First-principles data

crystal; symmetry; case; functional; computed band gap [eV]
WMoSSe3; Pmn21; +0.5% biaxial strain in the (010) plane; GFN1-xTB (tight binding); 0.85